Computed values

## bare Ru(0001), bis(cyclopentadienyl)nickel adsorbed on a full inhibitor layer of (dimethylamino)trimethylsilane (bound by SiMe3(NMe2) → SiC5H14N* + ½ H2; 1.9 per nm²), less one molecule per cell,, 1.57 nm² cell
transition-state theory on rev-vdW-DF2//r2SCAN+rVV10 results
remark: not checked against measurements; with estimated vibrations
Arrhenius E<sub>des</sub> for intact molecular desorption at 250 °C: 3.70 eV
log10 of the rate coefficient for molecular desorption in s⁻¹ at 150 °C: -24.6
log10 of the rate coefficient for molecular desorption in s⁻¹ at 250 °C: -16.1
log10 of the rate coefficient for molecular desorption in s⁻¹ at 350 °C: -10.4